First-principles data

At the r2SCAN, for the best-conducting or the mean polarisation level, Li3MgPd2Ge2 (P-4m2) shows a lowest plasmon energy ħω_p (highest-conductivity or averaged polarization) of 2.52 eV.

According to r2SCAN, for the best-conducting or the mean polarisation, YGaGe (I41md) has a lowest plasmon energy ħω_p (highest-conductivity or averaged polarization) of 15.10 eV.

According to r2SCAN+rVV10, for the best-conducting or the mean polarisation, LuGe3 (Cmcm) has a lowest plasmon energy ħω_p (highest-conductivity or averaged polarization) of 16.89 eV.

According to r2SCAN+rVV10, for the best-conducting or the mean polarisation, ScAlTe (P4/nmm) has a lowest plasmon energy ħω_p (highest-conductivity or averaged polarization) of 16.59 eV.

According to r2SCAN+rVV10, for the best-conducting or the mean polarisation, Li3TlCl2 (P-3m1) has a lowest plasmon energy ħω_p (highest-conductivity or averaged polarization) of 3.86 eV.

At the r2SCAN, for the best-conducting or the mean polarisation level, TlCu2S2 (I4/mmm) shows a lowest plasmon energy ħω_p (highest-conductivity or averaged polarization) of 1.34 eV.

According to r2SCAN, for the best-conducting or the mean polarisation, CsCl-type ScAu (remark: above a zero of ε1 at 2.22 eV that is too damped to count) has a lowest plasmon energy ħω_p (highest-conductivity or averaged polarization) of 11.99 eV.

At the r2SCAN, for the best-conducting or the mean polarisation level, HgCd (P6/mmm) (wavelength: 633, thickness: 10) shows a lowest plasmon energy ħω_p (highest-conductivity or averaged polarization) of 7.22 eV.